[HSE12] CuIrS2(010) slab (P21/m, no. 11), 12.5 Å thick film: calculated VBM–CBM gap = 1.45 eV
[optPBE-vdW] CsKTi2O12I2 (C2, no. 5): calculated VBM–CBM gap = 2.06 eV
[HSE06 hybrid DFT] Hf3Ti3Ge2Si (P-62m, no. 189): calculated VBM–CBM gap = 0.00 eV
[HSE06 hybrid DFT] L12 Pt3In (Pm-3m), (111) surface, 11.5 Å film: calculated VBM–CBM gap = 0.00 eV [lab value: bulk Pt3In (Cu3Au type, Pm-3m): band gap 0 eV (a metal, no gap)]
[HSE06 hybrid DFT] Ga4NP2As (P3m1, no. 156): calculated VBM–CBM gap = 0.00 eV
[HSE06 hybrid DFT] FrCdP(100) slab (P4/nmm, no. 129), 6.7 Å thick film: calculated VBM–CBM gap = 0.88 eV
[HSE06 hybrid DFT] Sc3ZnAl3Ge2 (P-62m), (10-10) surface, 11.7 Å film: calculated VBM–CBM gap = 0.00 eV
[sX-LDA] BaSrBiAt (R3m), (11-20) surface, 7.5 Å film: calculated VBM–CBM gap = 0.44 eV
[HSE06 hybrid DFT] alpha-HGaO2 (Pnma), (010) surface, 5.9 Å film: calculated VBM–CBM gap = 4.75 eV [lab value: HGaO2 (α, orthorhombic, Pnma): optical gap 5.27 eV (direct allowed, sol-gel film on quartz annealed at 300 C, UV-VIS absorption)]
[optB88-vdW] SnS2(110) slab (I-42d, no. 122), 10.1 Å thick film: calculated VBM–CBM gap = 1.60 eV [lab value: bulk SnS2 (P-3m1): band gap 2.28 eV (single crystal, 300 K, indirect, XPS and IPES)]
[HSE06 hybrid DFT] Fe7Co (P-6m2, no. 187): calculated VBM–CBM gap = 0.00 eV
[rev-vdW-DF2] Hf3S4Te2 (C2/m), sheet, 1 layer (remark: doubtful: so small a gap may close between the k-points): calculated VBM–CBM gap = 0.07 eV